Simulation summary

| Formula | Symmetry | Case | Method | Remark | Result |
|---|---|---|---|---|---|
| cubic Si | #227 | Be interstitial at the perfect 60° dislocation, Burgers vector 1/2⟨110⟩, line along ⟨110⟩, glide plane (111), core structure: glide set, with a 5/7 ring and its core atoms paired along the line, one defect per 15.4 Å of line | r²SCAN | this method missed its lab check | dislocation binding energy of the defect with charge 0, positive if attractive 1.51 eV |
| GaAs | F-43m | Ge on Ga's site at the Ga core of the perfect 60° dislocation, Burgers vector 1/2⟨110⟩, line along ⟨110⟩, glide plane (111), core structure: glide set, with a 5/7 ring and a single period, one defect per 16.0 Å of line | HSE06 on r2SCAN geometries | the same calculation in r2SCAN missed its lab check in Si; includes the potential of a charged line, which depends on the cell | segregation energy to the dislocation with E_F at VBM + 0.17 eV, sign chosen so that positive means attraction 0.28 eV; segregation energy to the dislocation with E_F at VBM + 1.08 eV, sign chosen so that positive means attraction 1.43 eV |
| GaN | P63mc | Co on Ga's site at the perfect basal screw dislocation, Burgers vector 1/3⟨11-20⟩, line along ⟨11-20⟩, core structure: shuffle set, in the middle of a six-membered ring, one defect per 12.7 Å of line | r²SCAN | this method missed its lab check in Si | dislocation binding energy of the defect with charge -1, positive if attractive 0.69 eV; dislocation binding energy of the defect with charge +1, positive if attractive 0.80 eV; dislocation binding energy of the defect with charge 0, positive if attractive 0.66 eV |
| hexagonal SiC | #186 | W_Si at the Si core of the vacancy-type Frank partial dislocation, 4H, 1/4[0001] Burgers vector, ⟨11-20⟩ line, (0001) fault, lowest core configuration found, one defect per 12.3 Å of dislocation line | HSE06 on r2SCAN geometries | the same calculation in r2SCAN missed its lab check in Si | defect–dislocation interaction energy at E_F = E_g/2 above the VBM, attraction counted as positive, charge 0 at the core and +1 in bulk 1.70 eV; dislocation binding energy of the defect with charge +2, positive if attractive 1.25 eV; dislocation binding energy of the defect with charge +1, positive if attractive 1.49 eV; dislocation binding energy of the defect with charge 0, positive if attractive 1.82 eV |
| cubic InP | #216 | Ge on In's site at the P core of the perfect 60° dislocation, Burgers vector 1/2⟨110⟩, line along ⟨110⟩, glide plane (111), core structure: glide set, with a 5/7 ring and a single period, one defect per 16.7 Å of line | dielectric-dependent r2SCAN hybrid on r2SCAN geometries | the same calculation in r2SCAN missed its lab check in Si; includes the potential of a charged line, which depends on the cell | dislocation binding energy of the defect with charge +1, positive if attractive 0.75 eV |
| cubic Ge | #227 | Au substituting for Ge at the Lomer dislocation, Burgers vector 1/2⟨110⟩, line along ⟨110⟩, glide plane (001), core structure: 5/7 ring, one defect per 16.1 Å of line | HSE06 on r2SCAN geometries | the same calculation in r2SCAN missed its lab check in Si; may be much too strong, as the cell's other dislocations add to the shear; an electronic state is unsure; the crystal between the cell's cores is strongly sheared | segregation energy to the dislocation with E_F at VBM + 0.05 eV, sign chosen so that positive means attraction 0.83 eV; segregation energy to the dislocation with E_F at VBM + 0.14 eV, sign chosen so that positive means attraction 0.99 eV |
| W | Im-3m | Cr on W's site at the ⟨100⟩ edge dislocation, Burgers vector ⟨100⟩, line along ⟨011⟩, glide plane (011), one defect per 8.9 Å of line | r2SCAN on PBEsol geometries | this method missed its lab check | E_b to the dislocation, positive if attractive 1.40 eV |
| hexagonal AlN | #186 | sodium on the aluminum sublattice at a threading edge dislocation with b = 1/3⟨11-20⟩, Burgers vector 1/3⟨11-20⟩, line along [0001], glide plane (1-100), core structure: 4 ring, one defect per 10.0 Å of line | r²SCAN | this method missed its lab check in Si; the clean core has a lower form, which was corrected for | segregation energy to the dislocation with E_F at VBM + 0.56 eV, sign chosen so that positive means attraction 3.29 eV; segregation energy to the dislocation with E_F at VBM + 3.09 eV, sign chosen so that positive means attraction 3.00 eV |
| hexagonal ZnO | #186 | Na substituting for Zn at a mixed (a+c) threading dislocation, 1/3⟨11-23⟩ dislocation on (1-100), line parallel to [0001], energetically preferred core among those found, defect–defect distance along the line 10.4 Å | dielectric-dependent r2SCAN hybrid on r2SCAN geometries | the same calculation in r2SCAN missed its lab check in Si; may not be converged with the cell's size | dislocation binding energy of the defect with charge -1, positive if attractive 0.79 eV |
| cubic GaP | #216 | In_Ga at the Ga core of the 30° Shockley partial dislocation, Burgers vector 1/6⟨112⟩, line along ⟨110⟩, glide plane (111), core structure: glide set, with its core atoms paired along the line, one defect per 15.4 Å of line | dielectric-dependent r2SCAN hybrid on r2SCAN geometries | the same calculation in r2SCAN missed its lab check in Si | dislocation binding energy of the defect with charge 0, positive if attractive 0.24 eV |
| cubic Ta | #229 | Cl on an interstitial site at the 90° (edge) 1/2⟨111⟩ dislocation, slip vector 1/2⟨111⟩ on (110), line sense along ⟨112⟩, one defect per 8.0 Å of dislocation length | GGA-PBEsol | the same calculation in r2SCAN missed its lab check | E_b to the dislocation, positive if attractive 1.55 eV |
| Mo | Im-3m | Ge on Mo's site at the ⟨100⟩ edge dislocation, Burgers vector ⟨100⟩, line along ⟨011⟩, glide plane (011), one defect per 8.9 Å of line | RPBE on PBEsol geometries | the same calculation in r2SCAN missed its lab check in other metals | E_b to the dislocation, positive if attractive 1.45 eV |